With r2SCAN, we obtain for a bismuth-on-niobium substitution (BiNb) in B-Nb2O5 (remark: this charge state isn't settled) a QTAIM charge of the Bi atom with the defect in the +2 charge state of 2.65 e.

With r2SCAN, we obtain for Bi on Ge's site in alpha-quartz GeO2 in P3121 a QTAIM charge of the Bi atom with the defect in the +1 charge state of 2.53 e, a QTAIM charge of the Bi atom with the defect in the 0 charge state of 2.21 e and a QTAIM charge of the Bi atom with the defect in the -1 charge state of 2.01 e.

Calculations on a bismuth-on-selenium substitution (BiSe) in ordered Mg0.5Zn0.5Se in P-4m2, no. 115 (chemically ordered alloy) with r2SCAN+rVV10 yield a QTAIM charge of the Bi atom with the defect in the +3 charge state of 0.49 e, a QTAIM charge of the Bi atom with the defect in the 0 charge state of -0.85 e and a QTAIM charge of the Bi atom with the defect in the -1 charge state of -1.27 e.

Calculations on a bismuth-on-lithium substitution (BiLi) in trigonal LiNbO3 with r2SCAN yield a QTAIM charge of the Bi atom with the defect in the +4 charge state of 2.61 e and a QTAIM charge of the Bi atom with the defect in the +2 charge state of 2.03 e.